rhombohedral Sn$_{4}$Ge$_{5}$Si$_{5}$ (#160); r²SCAN; unit-cell parameter a: 4.142 Å; cell length c: 71.02 Å; mass per unit volume: 4.619 g/cc; average nearest-neighbor distance ⟨d$_{NN}$⟩: 2.494 Å; shortest Ge nearest-neighbour distance: 2.399 Å; longest center-to-vertex distance in the Ge coordination polyhedron: 2.647 Å
tetragonal magnesium thallium hafnium telluride (MgTl$_{2}$HfTe$_{4}$) (#121); r²SCAN; unit-cell parameter a: 8.756 Å; cell length c: 7.142 Å; mass per unit volume: 6.805 g/cc; average nearest-neighbor distance ⟨d$_{NN}$⟩: 2.957 Å